| Formula | Symmetry | System | Theory | Result |
|---|---|---|---|---|
| NiPdGe | P$\bar{6}$2m, no. 189 | - | r2SCAN meta-GGA | net magnetic moment 0.00 μB/atom |
| W26Cu | Im-3m | no spin | r2SCAN meta-GGA | density 18.84 g/cm³; cohesive energy 7.75 eV/atom; states at Fermi level 0.474 per eV per atom |
| SrAg$_{2}$GeS$_{4}$ | I222, no. 23 | carriers: holes | HSE06 with spin-orbit coupling where it matters, at 300 K | density-of-states mass of the holes in HSE06 0.46 mₑ |
| Be2Sn3Se3S3Br4 | P2/m | - | HSE06 hybrid DFT | calculated least direct gap 1.75 eV |